Computed values

Compound	Symmetry	System	Theory	Remark	Result
MgGa5	#12	(110) surface, 11.0 Å slab	PBEsol	-	surface energy 0.67 J/m²
Ba4GeBr4	#12	(110) surface, 13.5 Å slab	HISS+SOC	-	electron affinity 1.94 eV
TiMo3S6Se2	#25	neutral molybdenum vacancy (V_Mo) (next to 6 S), periodic cell with 24 atoms	rVV10	doubtful: the cell, or its vacuum, may be too small for this result	density of states within about 0.4 eV of the Fermi level 0.242 states/eV per atom
BeP2 (beryllium diphosphide)	#15	-	r2SCAN	-	shortest distance between two atoms 2.118 Å
TlHgInCl6	#149	-	HSE06	-	calculated widest gap near the Fermi level 3.634 eV; calculated gap between filled and empty levels 3.634 eV
CaLaCo4	#216	neutral lanthanum vacancy (V_La), periodic cell with 24 atoms	HSE06	doubtful: the cells may be in different spin or electronic states, so their differences needn't come from the stated change	density of states within about 0.4 eV of the Fermi level 0.404 states/eV per atom; spin polarisation near the Fermi level -42.52 %; net spin moment of the cell 22.59 μB; largest spin moment on one atom 1.865 μB
Ti4W	P21/m	-	PET-MAD-S 1.6 (machine-learned potential)	-	shear modulus (Hill average) 41.29 GPa; Young's modulus (Hill average) 110.8 GPa; Poisson's ratio (Hill average) 0.342; longitudinal speed of sound in a polycrystal 4.827 km/s; transverse speed of sound in a polycrystal 2.367 km/s; elastic Debye temperature 308.3 K
AgCrTe2	#166	-	MACE-MPA-0 (machine-learned potential)	-	lowest optical phonon at the zone centre (negative if imaginary) 46.35 cm⁻¹
Ca5Sb3	#193	lead on the antimony site (Pb_Sb), substitution level 1/12	HSE06	-	density of states within about 0.4 eV of the Fermi level 0.199 states/eV per atom
Bi2SO6	#15	(001) surface, 7.8 Å slab	MACE-MPA-0 (machine-learned potential)	-	surface energy 0.45 J/m²
RuRhAl2	Fm-3m	(110) surface, 8.4 Å film	MVS	-	calculated band gap 0.00 eV
WMoS3Se	Pm	sheet, 2 layers	LDA	-	calculated band gap 1.18 eV
Y4O	#221	hafnium on the yttrium site (Hf_Y) (12-fold site), substitution level 1/32	HSE06	-	substitution energy 0.14 eV
Al6As5Sb	Pmm2	Ge substituting for Al (site 1 of 4), 1 in 12	HSE06	-	substitution energy 1.94 eV
In3PAs2	#44	-	PBEsol	without LO-TO splitting	top optical phonon 306 cm⁻¹
KH3Cu2P2O8F2	C2/m	neutral O vacancy (site 2 of 3), 36-atom cell	r2SCAN	-	net spin moment of the cell 4 μB; largest spin moment on one atom 0.731 μB
V12Al3Sn	#202	-	r2SCAN	-	density 5.986 g/cm³; mean distance to the nearest neighbour 2.470 Å; lattice constant a 9.654 Å; mean distance from Sn to its 12 nearest neighbours 2.789 Å; mean distance from Al to its 12 nearest neighbours 2.670 Å
Ca2Ru2O7	#141	palladium on the ruthenium site (Pd_Ru), substitution level 1/8	r2SCAN+SOC	-	density of states within about 0.4 eV of the Fermi level 0.665 states/eV per atom
half-Heusler ScRhTe	-	platinum on the rhodium site (Pt_Rh), substitution level 1/8	HSE06	doubtful: it includes the strain energy of another functional's geometry	substitution energy 1.21 eV
Sc3InN4	#59	(100) surface, 8.0 Å slab	HSE06	-	ionization potential 3.95 eV
MgPt2Si2	C2/m	(100) surface, 9.9 Å film	r2SCAN+SOC	-	work function 4.24 eV
Rh4ZnGe2	#123	cadmium on the zinc site (Cd_Zn), substitution level 1/4	HSE06	-	density of states within about 0.4 eV of the Fermi level 0.281 states/eV per atom
In2Sn2BiSb	#6	-	PBEsol	-	density of states within about 0.4 eV of the Fermi level 0.446 states/eV per atom; energy of mixing from InSnSb and InSnBi in the P3m1 structure 3.148 meV/atom
MgSnFeF6	#5	-	HSE06	doubtful	calculated widest gap near the Fermi level 3.721 eV